{"compound": "CuAl2", "space_group": "I4/mcm", "system": "interstitial O next to a vacancy of Cu", "method": "r2SCAN meta-GGA", "relaxation volume in a 192-site supercell [Å3]": -0.2, "minimum interatomic distance between the defect atom and Al [Å]": 1.90, "distance from the O defect atom to the center of the vacant site [Å]": 2.85}
{"compound": "Re6 cluster on Ag(111)", "system": "lowest-energy geometry found, no chemical reaction with the support", "method": "RPBE", "remark": "the same calculation in r2SCAN+rVV10 missed its lab check", "−E_form per atom of the adsorbed cluster, relative to isolated adatoms (positive = stable) [eV]": 3.19, "excess energy per atom relative to the bulk metal [eV]": 2.41, "cluster binding energy per atom with respect to atoms in vacuum (> 0 if bound) [eV]": 4.63, "dissociation energy into adsorbed 4-atom and 2-atom clusters [eV]": 5.67, "dissociation energy into adsorbed 3-atom and 3-atom clusters [eV]": 6.02}
{"compound": "amorphous In-Ga-Zn oxide (In:Ga:Zn = 3:1:1)", "system": "O atom (bonded to 3 In and 1 Ga; 2.68 Å from the defect) at an O vacancy (charge +2; the missing O was bonded to 2 In and 1 Ga; nearest metals Ga at 1.7 Å, In at 2.1 Å, In at 2.3 Å, In at 3.2 Å and Ga at 3.3 Å)", "method": "HSE06 on r2SCAN geometries", "remark": "such values missed their lab check; a learned potential made the glass; the sign means little, as η is near 1", "oxygen-17 quadrupolar coupling C_Q [MHz]": -3.43}
{"compound": "alpha-quartz SiO2", "space_group": "P3221", "system": "Pb on Si's site, charge -1, spin 1/2, about C1 symmetry, nucleus: O with 1 Si at 1.58 Å and 1 Pb at 2.10 Å, 2.1 Å from the atom with the most spin", "method": "HSE06 hybrid DFT", "¹⁷O hyperfine coupling (Axx + Ayy + Azz)/3 [MHz]": -72.3, "A_dip(¹⁷O) (A∥ = A_iso + 2A_dip) [MHz]": -17.7, "CQ(¹⁷O) [MHz]": -4.07, "asymmetry parameter η": 0.85, "net spin within the atom's Voronoi cell [electrons]": 0.103, "site-projected net spin of s character (PAW sphere) [electrons]": 0.009}
{"compound": "PtAl2", "space_group": "Fm-3m", "system": "free-standing 0.49 nm thick (100) film, 3 atomic layers, both faces Al-terminated, 300 K, current along [001]", "method": "RPBE on rescaled r2SCAN geometries", "remark": "not checked against measurements", "G_ball/W [G₀/nm]": 4.94, "ballistic conductance per unit cross-sectional area [×10¹⁵ S/m²]": 0.768, "ballistic conductance per unit area normalised by its bulk value": 0.855, "CRTA conductivity divided by the bulk value at identical τ": 0.824}
{"compound": "HCOOH* dissociation to COOH* + H* on (CH3)3CN/Mo(110) with 1.7 (CH3)3CN species/nm²", "system": "lateral cell area: 1.75 nm²", "method": "RPBE//rev-vdW-DF2", "remark": "the clean surface's cell may differ in width", "transition-state energy relative to that on the clean surface, both referenced to the gas phase [eV]": -0.05}
{"compound": "IGZO", "space_group": "P2/m", "system": "complex of Li on the Zn site and Mg on the Zn site, Ga and Zn ordered in rows, charge 0, spin 1/2, about C1 symmetry, nucleus: Zn with 4 O at 1.97 to 2.03 Å, 2.03 Å from the atom with the most spin", "method": "PBEsol on HSE06 geometries", "eQV_zz/h (⁶⁷Zn) [MHz]": 9.55, "net spin within the atom's Voronoi cell [electrons]": 0.011}
{"compound": "initially adsorbate-free NiAl(110) slab with Cl added at an areal density of 4.3 nm⁻²", "system": "recoil ejection of Cl from the surface, kick along the outward normal to the Cl atom, which has 1 Cl-Ni and 1 Cl-Al bonds to the surface and is outermost, 0.92 nm² cell at 0 K", "method": "r2SCAN+rVV10 on r2SCAN geometries", "remark": "not checked against measurements", "energy cost of removing a neutral chlorine atom with all atomic positions fixed [eV]": 3.60}
{"compound": "beta-gallium oxide", "space_group": "C2/m", "system": "complex of Ca on the Ga site and Zn on the Ga site, charge -1, spin 1/2, on the Ga site with 4 O at a mean 1.84 Å and the Ga site with 6 O at a mean 2.00 Å, about C1 symmetry, nucleus: Zn with 4 O at 1.88 to 1.97 Å, part of the defect, 1.97 Å from the atom with the most spin", "method": "r2SCAN on HSE06 geometries", "remark": "the isotropic part lacks core polarization", "⁶⁷Zn Fermi contact parameter a [MHz]": -15.6, "⁶⁷Zn anisotropic hyperfine constant b (A∥ = a + 2b) [MHz]": -2.76}
{"compound": "AlSb:Zn (F-43m, N_Zn = 5.4×10²⁰ cm⁻³, 3.12% of Al sites)", "system": "neutral dopants in a periodic supercell, lattice constants fixed at the undoped r2SCAN+rVV10 values, without SOC", "method": "LAK on r2SCAN geometries", "remark": "not checked against measurements", "calculated host Eg without dopants [eV]": 1.645}
{"compound": "ordered Mg0.125Zn0.875Se", "space_group": "F-43m", "system": "Pt on the Mg site, chemically ordered alloy", "method": "r2SCAN with HSE06 band edges", "remark": "spin-orbit coupling matters here, and is left out; less sure for a partly filled d or f shell; a charge may not be stable; the host's gap may be too narrow", "trap level Et − Ev (+2/+1) [eV]": 0.08, "trap depth Ec − Et (+2/+1) [eV]": 2.42, "trap level Et − Ev (−1/−2) [eV]": 2.31, "trap depth Ec − Et (−1/−2) [eV]": 0.19}
{"compound": "Ir(100): cyclo[CH2CH2CH2CHCH]* → cyclo[CH2CH2CHCHCH]* + H*", "method": "r2SCAN+rVV10//rev-vdW-DF2", "remark": "the same calculation in rev-vdW-DF2 missed its lab check", "Ea from the adsorbed reactant [eV]": 0.34, "apparent activation energy relative to the gas-phase reactant [eV]": -1.81}
{"compound": "elementary step Si2Cl6(ads) → SiCl2SiCl3(ads) + Cl(ads) on PF3-precovered (1.9 nm⁻²) δ-Ni2Si(100) with Ni termination, indexed in the b < a < c setting", "system": "lateral cell area: 1.05 nm²", "method": "harmonic transition-state theory on RPBE//rev-vdW-DF2", "remark": "may be too fast, as any rise to the separated fragments isn't counted; the reactant is unbound in this method, so this means little", "log10(kf/s⁻¹) at 200 °C": 6.0, "log10(kf/s⁻¹) at 300 °C": 7.1, "log10(kf/s⁻¹) at 400 °C": 7.8}
{"compound": "the reaction Si2H6* → 2 SiH3* on Si-terminated PtSi(011) (axes b < a < c) precovered with 17.7 Pt per nm²", "system": "1.58 nm² cell", "method": "r2SCAN+rVV10//rev-vdW-DF2", "remark": "the same calculation in rev-vdW-DF2 missed its lab check on clean surfaces' barriers; only an estimate, as no saddle converged; a reactant or product has no intact minimum; it binds differently on the clean surface", "transition-state energy relative to that on the clean surface, both referenced to the gas phase [eV]": -0.53}
{"compound": "oxidation of the Si-C bond of Si(OH)F2-CH3, a molecular model of low-k SiOCH, by H2O2 with added F⁻ ion in aqueous solution", "system": "1 mol dm⁻³ preassociated etchant, 3 further water molecules treated explicitly, oxidation in more than one elementary step", "method": "ωB97M-V/C-PCM//B3LYP-D4", "remark": "this method missed its lab check; probably too high, as this functional overestimates saddles with a long O-O bond", "Gibbs energy of activation at 25 °C taken as the largest increase from the reactants or any preceding minimum [kJ/mol]": 128.5, "log10 of the Eyring rate constant per bond (s⁻¹) at 25 °C and 1 M preassociated etchant": -9.7}
{"compound": "subsurface P_i in Rh(111)", "system": "P areal density 1.8 nm⁻², energetically preferred site between 2.15 and 4.3 Å deep", "method": "rev-vdW-DF2", "remark": "this method missed its lab check on pure metals", "absorption energy of P relative to PH3(g) − 3/2 H2(g) (negative = exothermic) [eV]": 0.75, "E_rel with respect to P_ads [eV]": 3.05}
{"compound": "zinc substituting for hafnium near the interface of amorphous HfO2 on amorphous InGaZnO4", "system": "0.5 Å from interface 2 in a-HfO2, coordinated by 8 O", "method": "r2SCAN meta-GGA", "remark": "one site in one model; the glass itself may hold the carrier; includes a wider rearrangement of the stack; involves a charge at which the stack's own anions bond to each other; not converged with the cell's size; the same calculation in HSE06 missed its lab check", "+2/0 CTL referenced to the VBM of amorphous InGaZnO4 [eV]": 0.54}
{"compound": "HfO2(-111) (monoclinic, hydroxylated, 2.3 terminal OH nm⁻² + 2.3 bridging OH nm⁻²)", "system": "N atom (in C6H17HfN3; bonded to 2 C and Hf) of the adsorbed product of the step O-Hf(NMe2)3* + O → O-Hf(NMe2)2(NMeCH2)* + OH (earlier: Hf(NMe2)4 binds at O-H and loses NMe2 as HNMe2), coverage = 0.76/nm2", "method": "r2SCAN ΔSCF on r2SCAN+rVV10 geometries", "remark": "not checked against measurements; the product may have lower forms", "N 1s core-level shift with respect to N bound to 2 C and Hf in gas-phase Hf(NMe2)4 [eV]": -0.27, "initial-state contribution to ΔCEBE(N 1s) w.r.t. N bonded to 2 C and Hf in an isolated Hf(NMe2)4 molecule [eV]": 0.62, "N 1s final-state shift referenced to N bonded to 2 C and Hf in gaseous TDMAHf [eV]": -0.89}
{"compound": "Sr-substituted polar orthorhombic Hf0.5Zr0.5O2 with Sr on 3.12% of cation sites and 1.56% of the O sites vacant to compensate it", "system": "on a (001) polar-phase template at -1% epitaxial strain, in its own energetically favored orientation, one Zr16Hf15SrO63 quasirandom configuration", "method": "DFT-LDA", "remark": "not checked against measurements", "smallest pseudocubic lattice constant [Å]": 4.953, "second-longest pseudocubic lattice parameter [Å]": 5.074, "largest pseudocubic lattice parameter [Å]": 5.155}
{"compound": "transition state of the gas-phase silylation Sc(Me-amd)Cp2 + SiH4 → Sc(Me-amd)(SiH3)Cp + CpH", "system": "singlet path; Me-amd: N,N'-dimethylacetamidinate", "method": "ωB97X-D3(BJ)", "breaking scandium–carbon bond distance [Å]": 2.60, "order of the breaking scandium-carbon bond from Mayer analysis": 1.00, "breaking hydrogen–silicon bond distance [Å]": 2.05, "order of the breaking hydrogen-silicon bond from Mayer analysis": 0.21, "incipient Sc–Si bond distance [Å]": 2.79, "Mayer bond order of the incipient Sc···Si bond": 0.65}
{"compound": "Si-terminated bare CoSi2(111) surface (outermost trilayer Si-Co-Si)", "system": "C atom (in C4CoO4; bonded to O and Co; C-O 1.14 Å, C-Co 1.78 Å; one of 4 alike) of reacted Co2(CO)8 (split into 2 × C4CoO4 (on Co and Si)), coverage = 0.91/nm2", "method": "RPBE ΔSCF on r2SCAN+rVV10 geometries", "remark": "not checked against measurements; other products may be lower", "core-level C 1s binding-energy shift (relative to C bonded to O and Co in gaseous Co2(CO)8, a mean over 6 such atoms, after adding the adsorbate-free surface's work function) [eV]": -1.95}
{"compound": "wurtzite GaN co-doped with Mg (16.7% of cation sites) and Sn (16.7% of cation sites)", "system": "fully relaxed, one Ga32Mg8Sn8N48 SQS, lowest unconstrained polarization switching pathway found for 48 f.u.", "method": "DFT-LDA", "remark": "not checked against measurements", "switching barrier Eb [meV per formula unit]": 101.8}
{"compound": "sphalerite-structure AlN:(Be,Hf) with 12.5 at.% Be and 12.5 at.% Hf relative to all cations", "system": "no applied stress, one SQS realization with cell contents Al36Be6Hf6N48", "method": "DFT (PBEsol)", "remark": "not checked against measurements", "lattice parameter a [Å]": 4.403}
{"compound": "C interstitial near the SiO2/4H-SiC(1-100) interface", "system": "1.0 Å into the amorphous SiO2 from interface 2, bonded to 1 C + 1 O at charge +2, bonded to 1 C + 1 O + 1 Si at charge -2, Fermi level at the VBM of 4H-SiC, against graphite", "method": "r2SCAN meta-GGA", "remark": "one site in one model; not checked against measurements", "formation energy of the defect with charge q = +2 [eV]": 1.40, "formation energy of the defect with charge q = +1 [eV]": 1.40, "formation energy of the defect with charge q = -1 [eV]": 4.57}
{"compound": "AlP (F-43m) with Si on 3.12% of the Al sites (7.6×10²⁰ cm⁻³)", "system": "periodic array of neutral dopants, at the undoped r2SCAN lattice, no spin-orbit coupling", "method": "HSE06 on r2SCAN geometries", "remark": "this method missed its lab check", "rigid-band electron optical effective mass of the undoped host at equal carrier density [m0]": 0.408, "unscreened plasma frequency ħω_p (rigid-band model of the undoped host, same electron density) [eV]": 1.60}
{"compound": "(001)-stacked superlattice of perovskite-structured SrTiO3 and SrHfO3", "system": "3/1 SL, zero-stress cell, space group 7 (Pc), pseudocubic frame, a ≤ b, single domain at 0 K, mechanically clamped", "method": "DFT (PBEsol)", "remark": "the same calculation in r2SCAN+rVV10 missed its lab check; functionals disagree on how polar it is; the cell is polar, so this may be a frozen ferroelectric's response; its symmetry isn't settled; omits the quantum motion that keeps real SrTiO3 non-polar", "smallest principal value of the zero-frequency dielectric tensor": 57.3, "intermediate principal value of the static permittivity tensor": 87.7, "largest principal component of the total (electronic + ionic) static dielectric tensor": 136}
{"compound": "tantalum hemicarbide", "space_group": "P-3m1", "system": "diffusion of interstitial B", "method": "r2SCAN meta-GGA", "remark": "not checked against measurements; a lower path may have been missed", "diffusion barrier in the (001) plane without zero-point correction [eV]": 3.72, "migration energy Em within the (001) plane including zero-point energy [eV]": 3.68}
{"compound": "the aqueous conversion of [Ce(C2F3O2)(H2O)8]²⁺ (tricapped trigonal prismatic, doublet, ligand bound by 1 carboxyl O) to [Ce(C2F3O2)(H2O)6]²⁺ (square antiprismatic, doublet, ligand bound by 2 carboxyl O)", "system": "balanced by liquid water; ligand, in any protonation state: trifluoroacetate", "method": "r2SCAN-D4/SMD//B3LYP-D4 with no outer waters", "remark": "not checked against measurements; Ce's f orbital was held fixed, which can move it by several kJ/mol", "standard free energy change ΔG° at 25 °C [kJ/mol]": 14.9}
{"compound": "GaN(0001) surface precovered with 3/4 ML NH2 and 1/4 ML NH3 atop Ga, with 5.7 HCl per nm² then adsorbed", "system": "A = 1.05 nm² per surface cell", "method": "r2SCAN+rVV10", "remark": "a rebuilt layer, which a real surface needn't reach; the polar slab has an unscreened field", "mean Bader charge (added Cl held by hydrogen bonds alone) [e]": -0.79}
{"compound": "ordered In0.5Al0.5P", "space_group": "P-4m2", "system": "Rh on the In site", "method": "r2SCAN with HSE06 band edges", "ZPL position for hole capture by a center of charge -1 [eV]": 1.27, "Franck–Condon relaxation energy on hole trapping by the -1 charge state [eV]": 0.15, "average vibrational quantum for hole capture by a center of charge -1 [meV]": 34, "S (Huang–Rhys, lower bound) for h⁺ capture at q = -1": 4.4, "classical nonradiative hole-trapping barrier (defect charge -1 before capture) [eV]": 2.08, "emission FWHM at room temperature for hole capture in charge state -1 [eV]": 0.22}
{"compound": "diniobium nitride", "space_group": "P-31m", "system": "Ir on the N site, most favorable crystallographically distinct site, rich conditions limited only by the pure elements or spontaneous vacancies, no other intermetallics or compounds included", "method": "RPBE on r2SCAN geometries", "remark": "not checked against measurements", "heat of solution of bulk iridium at the Nb-rich limit [eV]": 3.45, "heat of solution of bulk iridium at the N-rich limit [eV]": 5.89}
{"compound": "surface reaction Mo(NH)I(ads) → Mo(HI)N(ads) on Mo/N-terminated β-Mo2N(001)", "method": "RPBE//rev-vdW-DF2", "remark": "this method puts whole depositions too far uphill; the program warned about an electronic state", "ΔE_rxn (species adsorbed separately) [eV]": 2.12}